Simulation summary

compound & symmetry & functional & remark & alloy formation enthalpy from the R$\bar{3}$m parent compounds LaCuO$_2$ and GaCuO$_2$ [meV atom⁻¹] \\
\hline
LaGa$_2$Cu$_3$O$_6$ & C2/m, No. 12 & MACE-MPA-0+D3(BJ) (machine-learned potential) & doubtful: the cell and its end members may not have kept one structure & 94.17 \\